vdW-DF2 gives the (100) facet of LaAu2In2 (I4/mmm, #139) (6.5 Å film) (remark: doubtful: it includes the strain energy of another functional's geometry) a surface energy of 0.68 J/m2.

r²SCAN gives the (010) facet of Cd2Hg3S3Se2 (Imm2, #44) (6.3 Å film) a surface energy of 0.32 J/m2.

HSE predicts that the (001) surface of cotunnite-type MnF2 (Pnma) (13.7 Å film) (remark: not the ground state) has an electron affinity of 3.19 eV.

r²SCAN predicts that Ru9Ir (P-6m2, #187) has a formation energy of -0.01 eV/atom.